{"compound": "Na2CeThTe4", "space_group": "P2/m", "method": "r²SCAN+rVV10", "average Na Bader charge [e]": 0.85, "average Ce Bader charge [e]": 1.62, "average Th Bader charge [e]": 1.92, "average Te Bader charge [e]": -1.31}
{"compound": "rubidium cerium actinium selenide Rb3CeAc2Se6", "space_group": "C2/m, no. 12", "method": "r²SCAN+rVV10", "average Rb Bader charge [e]": 0.79, "average Ce Bader charge [e]": 1.83, "average Ac Bader charge [e]": 2.00, "average Se Bader charge [e]": -1.37}
{"compound": "PtBi2Te", "space_group": "R-3m", "method": "r²SCAN+rVV10", "average Pt Bader charge [e]": -0.92, "average Bi Bader charge [e]": 0.68, "average Te Bader charge [e]": -0.44}
{"compound": "C15H17N3OS", "space_group": "P-1, no. 2", "method": "r²SCAN+rVV10", "average C Bader charge [e]": 0.21, "average H Bader charge [e]": 0.04, "average O Bader charge [e]": -1.16, "average N Bader charge [e]": -0.96, "average S Bader charge [e]": 0.27}
{"compound": "Cd5(AsO4)3Cl", "space_group": "P63/m, no. 176", "method": "r²SCAN", "average Cd Bader charge [e]": 1.41, "average As Bader charge [e]": 2.79, "average O Bader charge [e]": -1.23, "average Cl Bader charge [e]": -0.62}
{"compound": "Ca6PtAg5", "space_group": "Cmmm", "method": "r²SCAN", "average Ca Bader charge [e]": 1.34, "average Pt Bader charge [e]": -1.96, "average Ag Bader charge [e]": -1.22}
{"compound": "Ta3W", "space_group": "Cmmm", "method": "r²SCAN", "average Ta Bader charge [e]": 0.16, "average W Bader charge [e]": -0.48}
{"compound": "CH8CuN2O5P2", "space_group": "C2/c, no. 15", "method": "r²SCAN+rVV10", "average N Bader charge [e]": -1.32, "average H Bader charge [e]": -0.04, "average Cu Bader charge [e]": 1.32, "average C Bader charge [e]": 2.01, "average P Bader charge [e]": 3.42, "average O Bader charge [e]": -1.44}